DFT results

gas-phase dissociation ReO2(NMe2)⁺ → ReO2 + NMe2⁺ by ωB97M-V//ωB97X-D3(BJ) (remark: not checked against measurements; a ground state's spin is unsure; the ion is taken intact, though it has a lower isomer) => dissociation energy at 0 K 4.80 eV
gaseous Co(CO)3(NO) by PBE0-D3(BJ) => permanent electric dipole moment 0.15 D, E$_{HOMO}$ -7.12 eV, calculated energy difference between the LUMO and the HOMO 5.08 eV, zero point energy 85.8 kJ/mol, standard absolute molar entropy, 298 K 400 J/(mol K), harmonic vibrational frequency of the most intense IR band 2138 1/cm
clean Mo(110) surface, reaction SiMe2(nOct)(NMe2) → C12H28NSi* + H* (by C-H scission; SiMe2(nOct)(NMe2) = (dimethylamino)dimethyl(octyl)silane), at a gas pressure of 10 Pa, in a 1.54 nm² simulation cell by transition-state theory on r2SCAN+rVV10 (remark: this method missed its lab check on sticking probabilities; assumes that the H is carried off; crowded by its periodic images) => log10(net TOF / s⁻¹) at 150 °C, without competing reactions 4.2, log10(net TOF / s⁻¹) at 250 °C, without competing reactions 4.2, log10(net TOF / s⁻¹) at 350 °C, without competing reactions 4.2, log10(net TOF / s⁻¹) at 450 °C, without competing reactions 4.1
vacant O site near the boundary between non-crystalline HfO$_2$ and non-crystalline InGaZn$_4$O$_7$, 1.8 Å into the amorphous InGaZn4O7 from interface 1, total charge +1, reaction: H in the O vacancy → the vacancy + H on a nearby anion by DFT-HSE06 (remark: one path at one site in one model; more than one step, with one saddle converged; the products have a lower arrangement; not checked against measurements) => reverse reaction barrier 0.97 eV
cyclo[C(CH$_2$CH$_3$)(O)CHCHCHCH]* + O* → cyclo[C(CH$_2$CH$_3$)(O)CHCCHCH]* + OH* on Rh(211) by r2SCAN+rVV10//rev-vdW-DF2 (remark: not checked against measurements; the slab's lower magnetic state isn't used) => surface reaction energy ΔE, each adsorbate in its own cell -0.08 eV
a-In–Ga–Zn–O with cation ratio In:Ga:Zn = 3:1:2, O atom (neighbours In at 2.09 Å (which has 5 O), In at 2.16 Å (6 O), In at 2.19 Å (6 O); 3.59 Å from the defect) at an O vacancy (charge +2; the missing O was bonded to 2 In and 1 Ga; nearest metals Ga at 2.4 Å, In at 2.6 Å, Ga at 3.2 Å, In at 3.3 Å and Zn at 3.4 Å) by r2SCAN ΔSCF (remark: not checked against measurements; a learned potential made the glass; without the cell's charged background, about 0.2 eV higher per unit of positive charge) => O 1s core-level binding energy shift relative to the O average in the defect-free film -0.16 eV
clean C54 TiSi$_2$(001) surface, surface Ti atom (bonded to 8 Si, and to F of the adsorbate; 0.1 Å above the adsorbate-free surface's top heavy atom; one of 3 alike) beside reacted ClF3 (split into Cl (on Ti) and 3 × F (on Ti)), θ = 0.64 nm⁻² by RPBE ΔSCF on r2SCAN+rVV10 geometries (remark: its lab check passed, but had no case like this; the thin slab distorts; the surface is metastable, as it has a lower form; other products may be lower) => ΔBE(Ti 2p3/2) vs. the substrate peak 1.12 eV
the gas-phase dissociation WF3Cl3 → WF2Cl3 + F by PBE0-D3(BJ)//ωB97X-D3(BJ) (remark: not checked against measurements) => dissociation energy at 0 K 4.02 eV
splitting of adsorbed IrF into iridium and fluorine adatoms on the (211) face of iridium already covered with 16.4 boron atoms per square nanometer, A = 1.09 nm² by harmonic transition-state theory on r2SCAN+rVV10//rev-vdW-DF2 (remark: the same calculation in rev-vdW-DF2 missed its lab check on clean surfaces' barriers; the saddle has no imaginary mode on a rigid slab; the surface itself rearranges) => log10(k$_f$/s⁻¹) at 200 °C 3.2, log10(k$_f$/s⁻¹) at 300 °C 4.7, log10(k$_f$/s⁻¹) at 400 °C 5.8
an O vacancy in amorphous InGaZnO4 of low density (4.75 g/cm³), mean over samples by DD-PBE0 (remark: a learned potential made the glass; not checked against measurements) => effective long-range hopping barrier with the deepest site as energy zero, charge +2 1.69 eV
clean Ru(0001) surface, N atom (in C4H12N2Si; bonded to 2 C and Si) of reacted SiH2(NMe2)2 (split into C4H13N2Si (on Ru) and H (on Ru)), θ = 0.99 nm⁻² by r2SCAN ΔSCF on r2SCAN+rVV10 geometries (remark: its lab check passed, but had no case like this; other products may be lower) => binding energy of the N 1s photoemission line (zero at the Fermi level, calibrated using one measured line) 398.18 eV
layered Ruddlesden-Popper perovskite Sr$_3$Hf$_2$O$_7$, (001) film, -2% epitaxial strain, C2/c structure by r2SCAN+rVV10 (remark: not checked against measurements) => fraction of O character at the top of the valence band 0.93, fraction of Hf character at the top of the valence band 0.05, Hf character of the CBM 0.67, Sr character of the CBM 0.26, O character of the CBM 0.08